We ran r2SCAN+rVV10 on the reaction Ga(acac)3* → Ga vacancy + Ga(acac)3(g) at a top Ga atom (originally bonded to 6 F) on GaF3(01-12) surface at a six-coordinate site (periodic surface cell, 2.01 nm² in area) (remark: not checked against measurements; a state may be metastable) and found that its desorption energy of the etch product is 3.85 eV.